crystal, space group, functional, calculated smallest direct gap [eV], expt.
ordered In0.8Ga0.2Sb, I-4, mTASK, 0.321, "In0.8Ga0.2Sb (alloy, F-43m): band gap = 0.23 eV (polycrystal, 300 K, electrical and optical)"